Calculated properties

orthorhombic Sr<sub>2</sub>MgPt<sub>2</sub>Al (Ibam, no. 72)
functional: DFT-r2SCAN
optical absorption per unit volume of a small spherical particle in water between 400 and 700 nm: 30 μm²/μm³
optical absorption per unit volume of a small spherical particle in water between 700 and 1350 nm: 5.2 μm²/μm³